SO2 adsorbed on bare Mo(110) (coverage 0.89 per nm², intact) was studied in r²SCAN+rVV10 (remark: at best metastable, as a reacted form is lower in r2SCAN+rVV10), where its net Bader charge on the adsorbate equals -1.33 e and its work function change on adsorption equals 0.01 eV. an O vacancy with added F near the interface of amorphous Al2O3 on amorphous In3GaZn2O8 (0.4 Å into the amorphous In3GaZn2O8 from interface 1) was studied in HISS (remark: one site in one model; shallow levels aren't counted), where its stable charge across the gap of amorphous In3GaZn2O8 equals 1 e.